Calculated properties

W2PtS6 (No. 156); PBE+D3(BJ); V/N: 18 Å³ per atom
In3AlGa2Sb6 (No. 157); DFT (PBE); V/N: 33 Å³ per atom